DFT results

When monoclinic Sr2HfH8 (space group C2/m) is calculated with HSE06 hybrid DFT (remark: doubtful: it includes the strain energy of another functional's geometry), the enthalpy of formation is -0.26 eV per atom.
When trigonal W2HfS2Se4 (space group P3m1) is calculated with mTASK (remark: doubtful: the gap is so narrow that the bands may be crossed or inverted), the theoretical direct band gap is 0.399 eV.
When titanium(IV) oxide(B) (uniaxial [100] strain of -0.5%) is calculated with r2SCAN meta-GGA, the first-shell O bond distance (max.) is 2.129 angstrom and the average Poisson strain is 0.157 %.
When RbKNaAs (space group P63mc) is calculated with SOGGA (remark: without LO-TO splitting), the highest optical phonon frequency at Γ is 162 cm^-1.
We ran vdW-DF2 on tetragonal LaV2Si2C (space group P4/mmm) and found that its volume is 16.5 Å³/atom.
We ran vdW-DF-cx on Ti3NbC2N2 (space group R3m) (-1.5% uniaxial strain along [11-20]) and found that its electronic DOS in a window of about ±0.2 eV centered on the Fermi energy is 0.367 states/eV per atom.
We ran r2SCAN meta-GGA on monoclinic ScAlO3 (scandium orthoaluminate) (space group P2_1/m) and found that its incompressibility is 160 GPa. As measured, ScAlO3 (orthorhombic perovskite, Pnma) has a bulk modulus of 232 GPa (298 K).
We ran r2SCAN+SOC on tetragonal Au4In (space group I4/m) and found that its theoretical electronic band gap is 0.00 eV.
When orthorhombic Nb2Ga3 (space group Cmcm) is calculated with GGA-PBEsol, the electronic DOS in a window of about ±0.2 eV centered on the Fermi energy is 0.479 states/eV per atom.
When trigonal VW4S6Se4 (space group P3m1) is calculated with LDA (VWN), the electronic DOS in a window of about ±0.4 eV centered on the Fermi energy is 0.499 states/eV per atom and the highest spin moment of any atom is 0.001 Bohr magnetons.
We ran MACE-MPA-0 (machine-learned potential) on triclinic KHSO3 (space group P-1) and found that its min. optical phonon freq. at Γ (imag. as negative) is 64.08 cm^-1.
We ran vdW-DF-cx on AuSnSb (space group F-43m) and found that its Poisson's ratio νH in the Hill approximation is 0.430, its longitudinal acoustic velocity (polycrystalline average) is 3.019 km/s, its transverse sound velocity vt of the polycrystalline aggregate is 1.058 km/s and its Debye temperature derived from elastic moduli is 120.1 K.